Calculated properties

| Compound | Space group | Functional | Surface energy γ [J m⁻²] |
|---|---|---|---|
| NaSi2N3 (110) | #36 | r2SCAN meta-GGA | 1.6 |
| RhIrP (210) | #216 | r2SCAN meta-GGA | 2.2 |